Simulation summary

MnPd2F8 [No. 15] by r2SCAN+U → number of electrons in occupied 3d states per Mn atom 4.8, manganese 3d band centre (filled states only, valence band top at zero) -3.72 eV, number of electrons in occupied 4d states per Pd atom 8.1, palladium 4d band centre (filled states only, valence band top at zero) -2.82 eV, number of electrons in occupied 2p states per F atom 5.6, fluorine 2p band centre (filled states only, valence band top at zero) -4.09 eV